Simulation summary

Q: What does ωB97M-V/SMD//B3LYP-D4 give for H3PO4-assisted hydrolysis of the Si–N bond in the silicon nitride cluster model Si(NHSiH3)2(NH2)-NH2 in aqueous solution (with 3 extra explicit water molecules and 1 M etchant, via an associative route) (remark: this method missed its lab check)?
A: The Gibbs energy of the product complex relative to the separated reactants (25 °C) is -68.8 kJ/mol.